Crystal, Space group, Theory, Result, expt.
NbMoS2Se2, P-6m2, DFT-r2SCAN, electronic DOS in a window of about ±0.2 eV centered on the Fermi energy 0.479 states/eV per atom, -
cubic lead(II) titanate, -, DFT-PBEsol, Hill shear modulus 100.3 GPa; VRH Young's modulus 256.6 GPa; C11 327.1 GPa; C12 126.6 GPa; C44 100.4 GPa, "C11 = 234 GPa (cubic paraelectric, 783 K), C44 = 62 GPa (cubic paraelectric, 783 K); PbTiO3 (P4mm): Young's modulus = 81 GPa (298 K)"